Simulation summary

crystal; symmetry; system; method; result
cubic CaYAuAg; F-43m, cubic; Cd_Au defect, 1 out of 8; PBEsol; N(E) within ~0.4 eV of EF 0.663 states/eV per atom
monoclinic Sc4TeSe5; C2, monoclinic; -; HSE06; theoretical band gap Eg 1.8 eV